Computed values

Q: What does r2SCAN with semicore states give for a Zn atom (bonded to 4 O at 1.96 to 2.02 Å) in gallium zinc oxide (amorphous, 1 Ga per 5 Zn) (no defects, quench #4) (remark: such values missed their lab check; a learned potential made the glass; the sign means little, as η is near 1)?
A: The ⁶⁷Zn quadrupolar coupling constant C_Q is 5.9 MHz.